First-principles data

Within LAK, a (110) slab of monoclinic IrSnSe [P21/c] (film thickness 8.6 Å) is found to have an electron work function of 5.14 eV. A (11-20) slab of rhombohedral IrNiSi4 [R-3m] (film thickness 3.9 Å) was studied in r2SCAN, where its electron work function equals 4.76 eV. Within EV93, a thin (100)-oriented layer of IrNi3B2 (thickness ≈ 11 Å, indexed as {111} in the underlying cubic cell) is found to have an electron work function of 4.50 eV. Within PBEsol, a (100) film of Zr2Ge (about 8 Å thick, with Sb for the outermost Ge) is found to have an electron work function of 3.80 eV. Within r²SCAN+D3(BJ), a two-dimensional (2D) nanosheet of trigonal Nb2Se3 [P3m1] (3 layers thick) (remark: doubtful) is found to have an electron work function of 5.30 eV. Within N12-SX, a (0001) film of Ga2PAs (about 13 Å thick, with In for the outermost Ga) (remark: doubtful: this k-mesh is coarse for a metal) is found to have an electron work function of 4.40 eV. A (100) slab of monoclinic Ga2Al3O8 [C2/m] (film thickness 13.5 Å) was studied in LDA, where its electron work function equals 7.14 eV. Within PBEsol, the (100) surface of Zr4IrGa [I422] (16.5 Å film) is found to have an electron work function of 3.42 eV. A (110) slab of tetragonal MgZr3Ti2 [P4/mmm] (film thickness 4.3 Å) was studied in HSE06, where its electron work function equals 3.67 eV. Within r2SCAN, a (010) slab of monoclinic Co2Pt2NiAl [C2/m] (film thickness 3.7 Å) is found to have an electron work function of 4.82 eV. Measurements on VB2 (P6/mmm) find a work function of 4.03 eV (298 K). A (10-11) slab of AlB2-type vanadium diboride [P6/mmm] (film thickness 11.7 Å) was studied in PBEsol, where its electron work function equals 4.78 eV. Within HISS, a (11-20) slab of hexagonal SrNiCuSi [P-6m2] (film thickness 6.1 Å) is found to have an electron work function of 3.20 eV. A (100) slab of tetragonal YIr2GaSi [P4/nmm] (film thickness 10.2 Å) was studied in PBEsol, where its electron work function equals 4.25 eV. A (001) film of CoNi (about 8 Å thick ({10-11} on the underlying hexagonal axes)) was studied in PBEsol, where its electron work function equals 5.05 eV. A (11-20) slab of trigonal Ru3RhPt2 [P3m1] (film thickness 6.8 Å) was studied in PBEsol, where its electron work function equals 4.86 eV. Within v2-sregTM, a (110) slab of tetragonal BaSr2In3 [P4/mmm] (film thickness 8.6 Å) is found to have an electron work function of 3.19 eV. A two-dimensional (2D) nanosheet of monoclinic MoReS3Se [P2/m] (2 layers thick) was studied in LDA, where its electron work function equals 4.50 eV. Within WC, a (001) slab of monoclinic Pt2Pd5 [C2/m] (film thickness 12.2 Å) is found to have an electron work function of 4.76 eV. Within r²SCAN+SOC, the (110) surface of HfTiTaPd [P4mm] (11.4 Å film) is found to have an electron work function of 4.14 eV. A (11-20) slab of hexagonal IrCo2Ni [P-6m2] (film thickness 6.5 Å) was studied in r2SCAN, where its electron work function equals 4.50 eV. The (100) surface of ZrAu2 [I4/mmm] (5.3 Å film) was studied in HSE06, where its electron work function equals 4.17 eV. The (100) surface of CoPt4Ni4 [I4/mmm] (11.9 Å film) was studied in r2SCAN, where its electron work function equals 4.75 eV. Within PBEsol, a thin (001)-oriented layer of Mo2Pd3 (approximately 10 Å thick, {100} in cubic notation, with platinum replacing the outermost palladium) is found to have an electron work function of 4.76 eV. A (10-11) slab of hexagonal BaGa3 [P63/mmc] (film thickness 10.9 Å) was studied in HSE06, where its electron work function equals 3.50 eV. Within HSE06, a (100) slab of monoclinic Pt4Cu3Al [C2/m] (film thickness 3.9 Å) is found to have an electron work function of 5.16 eV. The (11-20) surface of AgAl7 [R-3m] (5.7 Å film) was studied in PBEsol, where its electron work function equals 4.25 eV. Within PBEsol, a (001) slab of tetragonal Tl2CdGeSe4 [I-42m] (film thickness 6.7 Å) is found to have an electron work function of 5.36 eV. Within vdW-DF3-opt2, the (10-10) surface of Ni3Sn [P63/mmc] (13.6 Å film) is found to have an electron work function of 4.67 eV. Within PBEsol, a (11-20) slab of trigonal Ag3Cu2Al3 [P3m1] (film thickness 7.1 Å) is found to have an electron work function of 4.36 eV. Within HSE06, a (101) film of Fe3Pt2Pd (about 10 Å thick ({301} on the underlying tetragonal axes), with Ag for the outermost Pt) is found to have an electron work function of 4.12 eV. A (100) film of SrMnRhGe2 (about 8 Å thick, with Ti for the outermost Mn) was studied in r2SCAN (remark: doubtful), where its electron work function equals 3.82 eV. Within HSE06, a thin (10-10)-oriented layer of Rh2In2Sn (≈8-Å-thick layer with the outermost In substituted by Al, indices in the ordered crystal's lattice basis) (remark: doubtful) is found to have an electron work function of 4.52 eV.